First-principles data

formula, space group, case, method, remark, result
CsFe2P2, I4/mmm, -, PBEsol, -, D(E) averaged from about 0.4 eV below to about 0.4 eV above EF 0.885 states/eV per atom
Hf4S3Se4Te, P3m1, "Zr substituting for Hf (site 2 of 4), 1 in 12", r2SCAN+SOC, -, D(E) averaged from about 0.4 eV below to about 0.4 eV above EF 0.191 states/eV per atom
BaAg3In4, P4/mmm, "point defect Cs_Ba, substitution level 1/4", PBEsol, -, substitution energy E_sub 1.75 eV
Mg4Pd5Au4, P-1, "Fe substituting for Pd (next to 3 Au, 5 Mg and 4 Pd), 1 in 10", PBEsol, -, D(E) averaged from about 0.4 eV below to about 0.4 eV above EF 0.433 states/eV per atom; spin polarization ratio near the Fermi energy -22.86 %; total spin magnetic moment of the cell 3.211 Bohr magnetons; maximum atom-resolved spin moment 3.049 Bohr magnetons
Cu6In2SnSb, Pmm2, -, PBEsol, -, V/N 16.8 Å³/atom
Sr2TaNb4CO8, Fmm2, middle impurity pair, HSE06, -, D(E) averaged from about 0.4 eV below to about 0.4 eV above EF 0.132 states/eV per atom
Sc4CoZnGa2, R-3m, "point defect Ag_Zn, substitution level 1/4", r2SCAN, -, a-axis length 4.674 Å; unit cell dimension c 22.88 Å; average bond length at the dopant site (14 nearest neighbors) 3.079 Å; ΔV_atom/V_atom 0.640 %
ZrCuGe (001) surface, Pnma, 3.7-Å-thick slab, HSE06, doubtful: it includes the strain energy of another functional's geometry, specific surface energy 1.93 J m-2
MnBi2S4, P-1, "point defect Sb_Mn (site 2 of 2), substitution level 1/4", r2SCAN, not the ground state, substitution energy E_sub 2.79 eV
ZnSnF6 (10-10) surface, R-3, 6.0-Å-thick slab, sX-LDA, -, computed band gap 4.74 eV
Ti3MoCu2, P4/mmm, "(101) surface, 11.8 Å film", HSE06, doubtful: it includes the strain energy of another functional's geometry, specific surface energy 2.31 J m-2
Mg8Ag2In, Imm2, -, HSE12s, -, D(E) averaged from about 0.4 eV below to about 0.4 eV above EF 0.285 states/eV per atom
Cu2Ru10Ir15Co9, P31m, dopants close together, r2SCAN, -, a-axis length 4.657 Å; unit cell dimension c 25.34 Å; closest separation of the Cu atom pair 2.688 Å
Hf2Mn3Ga, P63/mmc, "(10-10) surface, 4.2 Å film", r2SCAN, -, average nearest-neighbor distance 2.573 Å; slab thickness between the outermost nuclei 3.586 Å; smallest interatomic separation 2.354 Å
La6Bi2AsTe3, P-1, "point defect V_La⁰ (next to 1 As, 2 Bi and 3 Te), 36-atom supercell, elemental reference states", SG4, doubtful: it includes the strain energy of another functional's geometry, formation energy E_f 3.14 eV
NiBiTe, P3m1, -, HSE06, -, D(E) averaged from about 0.4 eV below to about 0.4 eV above EF 0.331 states/eV per atom